First-principles data

rVV10 run on W2Mo2S7Se [P3m1], (0001) biaxial strain, ε = +1.5% finished: lowest zone-center optical phonon frequency (negative if imaginary) = 16.37 cm^-1
optB86b-vdW run on ordered Sn0.75Si0.25O2 [R-3] finished: harmonic mean of the directional hole effective masses = 2.212 m_e
r²SCAN run on LaPdCuZn [R3m], (11-20) biaxial strain, ε = -1.2% finished: density of states N(E) averaged over approximately EF ± 0.2 eV = 0.565 states/eV per atom, avg. Fermi velocity vF = 5.177 10⁵ m/s, strain energy per atom = 2.039 meV per atom, average in-plane stress (σxx + σyy)/2 (tensile > 0) = -1.500 GPa
M11 run on thortveitite-type Sc2Ge2O7 finished: theoretical energy band gap = 11.98 eV
HISS run on SrNi3Si2 [P6/mmm] finished: density of states N(E) averaged over approximately EF ± 0.2 eV = 0.540 states/eV per atom
r²SCAN run on Mg2Zn2SeTe3 [P-4m2] (remark: without LO-TO splitting) finished: ω_max(Γ) = 311 cm^-1
r²SCAN run on Zn3S2Se [Imm2] finished: lowest zone-center optical phonon frequency (negative if imaginary) = 77.61 cm^-1, mean κ_lat (T = 300 K) = 20.59 W/(m·K), Tr(κL)/3 at room temperature with zero isotopic mass variance = 21.91 W/(m·K)
PBEsol run on KRhF6 [R-3], under 20 GPa finished: lowest zone-center optical phonon frequency (negative if imaginary) = 195.3 cm^-1
PBEsol run on PbZnSeTe [P3m1], on the lattice of CdZnSeTe (remark: without LO-TO splitting) finished: ω_max(Γ) = 238 cm^-1
HSE06 run on Cd5SSe3Te [R3m], uniaxial strain ∥ [11-20]: -1.2% finished: theoretical energy band gap = 0.74 eV
Stillinger-Weber (force field) run on Cd5ZnSSe5 [R3] finished: lowest zone-center optical phonon frequency (negative if imaginary) = 78.15 cm^-1
HSE06 run on Mg3Rh3Ge [R-3m] finished: E_form = -0.73 eV atom⁻¹
HSE06 run on Pb5SSe3Te [I4mm], -2.25% uniaxial deformation along [001], cell otherwise fixed finished: theoretical energy band gap = 0.65 eV
HISS run on Pb2CuAuO4 [P4/mmm] finished: lowest zone-center optical phonon frequency (negative if imaginary) = -92.33 cm^-1
MS0 run on AlGaSe5 [I-4], under 1.5 GPa finished: volume per atom = 24.3 Å³ per atom
PET-OMat-S (machine-learned potential) run on LuScB2O6 [R-3] finished: volume per atom = 10.8 Å³ per atom